DFT results

compound; system; method; remark; result
amorphous HfO2 surface with an OH density of 6.7 nm⁻²; "reaction O-H* + HfCp(NMe2)3 → O-Hf(C5H5)(NMe2)2* + HNMe2 (HfCp(NMe2)3 = (cyclopentadienyl)tris(dimethylamido)hafnium) at a full inhibitor layer of 1,2,4-triazole (bound by triazole + OH* → C2H2N3* + H2O; 4.2 per nm²), less one molecule per cell,, in-plane cell area 1.19 nm²"; r²SCAN+rVV10; "not checked against measurements; a surface atom is drawn up, over an unknown barrier; from a constrained structure, not a true saddle; one patch of a glass that a learned potential made; the top may be a constrained point on the way into the layer"; "transition-state level, with the zero of energy at the separated reactants 0.24 eV; ΔE_TS = E_TS(with inhibitor) − E_TS(without inhibitor), best site on each surface 1.97 eV"
bare TiN(100) surface; "(ethylcyclopentadienyl)(pyrrolyl)ruthenium adsorbed on a full inhibitor layer of acetylacetone (enol) (bound by Hacac → C5H7O2* + ½ H2; 3.4 per nm²), less one molecule per cell,, 10 Pa gas pressure, 1.78 nm² cell"; transition-state theory on r²SCAN+rVV10; "not checked against measurements; with estimated vibrations"; log10 of the equilibrium fractional coverage by the intact molecule at 250 °C, ignoring reactions -8.3